DFT results

When Cl hopping between interstitial positions in cubic CaF2 (calcium fluoride) in Fm-3m, no. 225 (path: the lowest for long-range travel, charge +1) is calculated with r²SCAN (remark: not checked against measurements), the migration barrier is 1.00 eV, the migration volume (positive if pressure raises the barrier) is -3.7 Å³, the slope of the migration barrier with tensile biaxial strain in the (001) plane (minimum over orientations) is 11 meV/%, the slope of the migration barrier with tensile biaxial strain in the (001) plane (maximum over orientations) is 39 meV/%, the slope of the migration barrier with tensile strain under uniaxial stress along [110] (minimum over orientations) is -22 meV/% and the slope of the migration barrier with tensile strain under uniaxial stress along [110] (maximum over orientations) is 43 meV/%.
When Ru diffusion via vacancies in orthorhombic RhSi (rhodium silicide) in Pnma, no. 62 (Rh sublattice, paired with V_Rh, lattice parameters b < a < c) is calculated with PBEsol on r2SCAN geometries (remark: not checked against measurements; activation energies built on it missed their lab check), the migration barrier (along [010]) is 2.90 eV, the upper bound on the migration barrier (within the (001) plane) is 3.07 eV, the upper bound on the migration barrier (in all three dimensions) is 3.87 eV and the top of the highest hop in which the guest moves (above the lowest guest-vacancy pair) is 2.90 eV.
When diffusion of the O self-interstitial along the Σ13 (510)[001] symmetric tilt grain boundary in rock-salt MgO (q = -2) is calculated with r²SCAN (remark: this method missed its lab check; no finite-size charge correction; a carrier is delocalized, so it depends on the cell's size; not relaxed in its magnetic state; may depend on the cell's width), the migration barrier (along [1-50]) is 5.49 eV and the migration barrier in the easiest direction minus the bulk's is 0.15 eV.
When diffusion of the interstitial C along the coincidence interface of tetragonal MoSi2(110) with N-terminated wurtzite AlN(000-1) (coincidence-site match of 4:9 surface cells, θ = 0.1°, AlN strain -2.8%, -3.1%) is calculated with RPBE (remark: the same calculation in r2SCAN missed its lab check; an idealized interface), the migration barrier (along [-111]) is 1.04 eV, the migration barrier (in the plane, perpendicular to [-111]) is 1.04 eV, the migration barrier in the easiest direction minus the bulk's is 0.68 eV and the migration barrier in the easiest direction minus the bulk's, plus the segregation energy is -2.47 eV.
We ran optB86b-vdW on r2SCAN geometries on Mg hopping between interstitial positions in hexagonal MoC (molybdenum monocarbide) in P-6m2, no. 187 (remark: not checked against measurements) and found that its migration barrier (within the (001) plane) is 1.48 eV, its upper bound on the migration barrier (in all three dimensions) is 3.68 eV and its solution energy at the highest saddle (against bulk Mg) is 9.35 eV.
We ran optB86b-vdW on r2SCAN geometries on Re diffusion via vacancies in cubic AlOs in Pm-3m, no. 221 (substitutional on the Al site, paired with V_Al) (remark: not checked against measurements; activation energies built on it missed their lab check) and found that its migration barrier (in all three dimensions) is 5.11 eV and its top of the highest hop in which the guest moves (above the lowest guest-vacancy pair) is 5.11 eV.
When diffusion of the pair of substitutional Ti and a vacancy on Si sites along the (011) twin boundary in MnP-type NiSi is calculated with GGA-PBEsol (remark: not checked against measurements), the migration barrier (along [100]) is 1.75 eV, the migration barrier (along [01-1]) is 1.75 eV, the migration barrier in the easiest direction minus the bulk's is 0.56 eV and the migration barrier in the easiest direction minus the bulk's, plus the segregation energy is 0.13 eV.
When diffusion of the interstitial O along the coincidence interface of B20 CoSi(001) with Ti-terminated TiN(111) (coincidence-site match of 6:15 surface cells, θ = 0°, TiN strain 1.5%, -2.4%) is calculated with r²SCAN (remark: this method missed its lab check; an idealized interface; the host has moments that may be an artifact; not relaxed in its magnetic state; r2SCAN probably overstates its magnetism; the interface was relaxed in a higher electronic state), the migration barrier (along [100]) is 1.82 eV, the migration barrier (along [010]) is 2.14 eV, the migration barrier in the easiest direction minus the bulk's is 0.71 eV and the migration barrier in the easiest direction minus the bulk's, plus the segregation energy is -3.30 eV.
When diffusion of the pair of substitutional W and a vacancy on Al sites along the (211) twin boundary in θ-CuAl2 is calculated with RPBE (remark: not checked against measurements; a lower path may exist), the migration barrier (along [01-1]) is 1.43 eV, the migration barrier (in the plane, perpendicular to [01-1]) is 1.43 eV, the migration barrier in the easiest direction minus the bulk's is 0.37 eV and the migration barrier in the easiest direction minus the bulk's, plus the segregation energy is -0.62 eV.
When Ru hopping between interstitial positions in wurtzite beryllia (path: the lowest for long-range travel within one plane, charge +1) is calculated with HSE (remark: not checked against measurements), the migration barrier is 1.26 eV.
When Pt diffusion via vacancies in hexagonal Ti3SiC2 (titanium silicocarbide) in P6_3/mmc, no. 194 (substitutional on the Si site, paired with V_Si) is calculated with r²SCAN (remark: not checked against measurements; activation energies built on it missed their lab check), the migration barrier (within the (001) plane) is 0.62 eV and the top of the highest hop in which the guest moves (above the lowest guest-vacancy pair) is 0.20 eV.
When Sn diffusion via vacancies in cubic NiSi2 (nickel disilicide) in Fm-3m, no. 225 (substitutional on the Si site, paired with V_Si) is calculated with r²SCAN (remark: not checked against measurements; an upper bound; activation energies built on it missed their lab check), the migration barrier (in all three dimensions) is 1.48 eV and the top of the highest hop in which the guest moves (above the lowest guest-vacancy pair) is 0.81 eV.
We ran PBEsol on r2SCAN geometries on Ru hopping between interstitial positions in orthorhombic TiSi2 (titanium disilicide) in Cmcm, no. 63 (cell edges ordered a < c < b) (remark: not checked against measurements) and found that its migration barrier (along [100]) is 3.23 eV, its upper bound on the migration barrier (within the (010) plane) is 3.32 eV, its upper bound on the migration barrier (in all three dimensions) is 4.51 eV and its solution energy at the highest saddle (against bulk Ru) is 4.40 eV.
We ran HSE06 on r2SCAN geometries on Ag diffusion via vacancies in cubic ZrC (zirconium monocarbide) in Fm-3m, no. 225 (substitutional on the C site, paired with V_C) (remark: not checked against measurements; a hybrid on so coarse a k-mesh is unreliable in a metal; activation energies built on it missed their lab check) and found that its migration barrier (in all three dimensions) is 3.32 eV.
We ran r²SCAN on Cu diffusion via vacancies in tetragonal NbAl3 (niobium trialuminide) in I4/mmm, no. 139 (substitutional on the Al site, paired with V_Al) (remark: not checked against measurements; activation energies built on it missed their lab check) and found that its migration barrier (within the (001) plane) is 1.56 eV, its upper bound on the migration barrier (in all three dimensions) is 1.59 eV and its top of the highest hop in which the guest moves (above the lowest guest-vacancy pair) is 1.56 eV.
When Ir diffusion via vacancies in cubic ZrN (zirconium mononitride) in Fm-3m, no. 225 (substitutional on the Zr site, paired with V_Zr) is calculated with RPBE on r2SCAN geometries (remark: not checked against measurements; activation energies built on it missed their lab check), the migration barrier (in all three dimensions) is 2.40 eV and the top of the highest hop in which the guest moves (above the lowest guest-vacancy pair) is 2.40 eV.
When S migration by the vacancy mechanism in HfSiO4 in I41/amd (path: the lowest for long-range travel, on O's site, paired with a vacancy of O, charge +2) is calculated with r²SCAN (remark: not checked against measurements), the migration barrier is 2.45 eV, the migration volume (positive if pressure raises the barrier) is 4.1 Å³, the slope of the migration barrier with tensile biaxial strain in the (001) plane is -5 meV/%, the slope of the migration barrier with tensile strain under uniaxial stress along [100] (minimum over orientations) is -156 meV/% and the slope of the migration barrier with tensile strain under uniaxial stress along [100] (maximum over orientations) is 151 meV/%.
When Na migration by the vacancy mechanism in RuTi in Pm-3m (on Ti's site, paired with a vacancy of Ti) is calculated with RPBE on r2SCAN geometries (remark: not checked against measurements; an upper bound; activation energies built on it missed their lab check), the migration barrier (in all three dimensions) is 2.32 eV and the top of the highest hop in which the guest moves (above the lowest guest-vacancy pair) is 1.26 eV.
When migration of the Ni vacancy in trigonal Al3Ni2 in P-3m1, no. 164 (diffusion of a constituent element) is calculated with optB86b-vdW on r2SCAN geometries (remark: not checked against measurements; the whole cell distorts, so it may depend on the cell's size; activation energies built on it missed their lab check), the migration barrier (within the (001) plane) is 2.36 eV and the upper bound on the migration barrier (in all three dimensions) is 2.56 eV.
We ran r²SCAN on diffusion of the pair of substitutional Ge and a vacancy on Ni sites along the Σ5 (310)[001] symmetric tilt grain boundary in CsCl-type NiAl (remark: not checked against measurements; a path might leave an antisite behind; a lower path may exist) and found that its migration barrier (along [1-30]) is 4.11 eV, its migration barrier in the easiest direction minus the bulk's is -1.70 eV and its migration barrier in the easiest direction minus the bulk's, plus the segregation energy is -3.64 eV.
When Bi diffusion via vacancies in hexagonal TaN (tantalum mononitride) in P-62m, no. 189 (substitutional on the Ta site, paired with V_Ta) is calculated with optB86b-vdW on r2SCAN geometries (remark: not checked against measurements; activation energies built on it missed their lab check), the migration barrier (along [001]) is 4.71 eV, the upper bound on the migration barrier (in all three dimensions) is 6.23 eV and the top of the highest hop in which the guest moves (above the lowest guest-vacancy pair) is 0.39 eV.
We ran GGA-PBEsol on diffusion of the Al self-interstitial along the coincidence interface of NiAl(110) with N-terminated wurtzite AlN(000-1) (coincidence-site match of 8:11 surface cells, θ = 12.4°, AlN strain 3.7%, -2.7%) (remark: the same calculation in r2SCAN missed its lab check; an idealized interface; the defect's lowest form includes an antisite, and might come apart; may depend on the cell's width) and found that its migration barrier (along [1-10]) is 1.74 eV.
When Zn hopping between interstitial positions in zinc-blende boron nitride (path: the lowest for long-range travel, charge 0) is calculated with r²SCAN (remark: not checked against measurements), the migration barrier is 3.98 eV, the migration volume (positive if pressure raises the barrier) is -1.8 Å³, the slope of the migration barrier with tensile biaxial strain in the (001) plane (minimum over orientations) is 1 meV/%, the slope of the migration barrier with tensile biaxial strain in the (001) plane (maximum over orientations) is 124 meV/%, the slope of the migration barrier with tensile strain under uniaxial stress along [110] (minimum over orientations) is -138 meV/% and the slope of the migration barrier with tensile strain under uniaxial stress along [110] (maximum over orientations) is 224 meV/%.
We ran GGA-PBEsol on diffusion of the pair of substitutional P and a vacancy on Si sites along the (211) twin boundary in C11b WSi2 (remark: not checked against measurements) and found that its migration barrier (along [1-20]) is 1.26 eV, its migration barrier (along [21-5]) is 1.43 eV and its migration barrier in the easiest direction minus the bulk's is 0.30 eV.